Simulation summary

Ga7AlP8 (space group P-4m2) | PBE+D3 (remark: doubtful: it includes the strain energy of another functional's geometry) | formation energy per atom: -0.51 eV per atom
cubic Ni$_{3}$Al (space group Fm-3m), 3 GPa | PBEsol | minimum optical phonon frequency ω$_{min}$ at the Γ point (imaginary modes negative): 198.5 cm-1
monoclinic HfNb$_{2}$C$_{3}$ (space group C2/m) | PBEsol | computed band-gap energy: 0.00 eV
cubic TiNb$_{3}$Li$_{4}$ (space group Im-3m), -3% (111) biaxial strain | PBEsol (remark: without LO-TO splitting) | ω$_{max}$(Γ): 518 cm-1